DFT results

a Pca2_1 HfO2 (001) slab in vacuum (6 cation layers) (bulk P ∥ c, 1 HF/face taken up in a 26 Å² cell, P+ and P− faces as cut) was studied in r²SCAN on r²SCAN+rVV10 geometries (remark: not checked against measurements; the film left that phase as it relaxed, and what it became depends on the search), where its slab energy in excess of the bulk crystal and free HF at 0 K, divided by the total area of both surfaces equals 0.056 J m-2 and its relative energy (references: bulk monoclinic P21/c and free HF, 0 K) equals 76.9 meV per cation.